Calculated properties

Ga6In3TlMg6 in C2, no. 5 by vdW-DF2 (remark: doubtful: it includes the strain energy of another functional's geometry) => formation enthalpy 0.07 eV/atom
Sn2PdMg2, slab cut parallel to the (101) plane, roughly 9 angstroms thick, using the ordered phase's crystallographic axes, outermost magnesium atoms replaced by zinc by DFT (PBEsol) => average distance from each atom to its closest neighbor 2.675 Å, thickness t measured between outermost atomic centres 7.770 Å, dNN between a substituted site and the rest of the film 2.626 Å
ordered Zr0.5Ti0.5O2 in Pmc21, no. 26 by DFT-LDA => 50th-percentile optical transition energy 6.574 eV
AlCu2Ba, slab cut parallel to the (10-10) plane, roughly 7 angstroms thick, using the ordered phase's crystallographic axes, outermost copper atoms replaced by gold by r2SCAN meta-GGA => work function φ 3.13 eV
MgSiO3 post-perovskite in Cmcm, Rh substituting for Mg, 1 in 12 by HSE06 hybrid DFT => calculated maximum gap around the Fermi energy 3.005 eV, calculated energy separation between the highest filled and lowest empty states 3.005 eV, net spin magnetic moment per cell 1 μB, maximum local spin moment 0.705 μB; vs experiment: undoped MgSiO3 (enstatite, Pbca): band gap 8.8 eV (300 K, normal-incidence specular reflectance)
ordered SnS0.2Se0.8 in C2/m, no. 12, (100) slab, 6.0 Å thick layer by MS-PBEl => valence band maximum below the vacuum level 4.80 eV
BiAu2Mg in P4/mmm, no. 123, (110) slab, 7.3 Å thick layer by DFT (PBEsol) => surface energy σ 0.66 J/m²
Sc3Y3C2 in C2, no. 5 by DFT (PBEsol) (remark: doubtful: it relaxed to a cell whose proportions differ from the given one's by over 8%) => mean density of states in a window of roughly ±0.4 eV centred on EF 1.080 states/eV per atom, GH 39.87 GPa, VRH Young's modulus 99.09 GPa, ω_max(Γ) of the simulation cell 488.6 cm^-1, mixing enthalpy with respect to Immm Y3C and Immm Sc3C 24.64 meV per atom, polycrystalline Poisson's ratio ν (Hill average) 0.243
In6PSb5 in C2, (100) surface, 6.8 Å film by DFT-LDA => conduction band minimum below the vacuum level 4.51 eV
CuPt4Se8 in R-3m, no. 166, neutral interstitial platinum, supercell of 26 atoms by BEEF-vdW => mean density of states in a window of roughly ±0.4 eV centred on EF 0.269 states/eV per atom
Ni4ScLa in F-43m, no. 216, neutral missing nickel atom, supercell of 24 atoms by HSE06 hybrid DFT => mean density of states in a window of roughly ±0.4 eV centred on EF 0.407 states/eV per atom
PdRh8 in I4/mmm, no. 139 by WC (remark: doubtful: it includes the strain energy of another functional's geometry) => formation enthalpy 0.03 eV/atom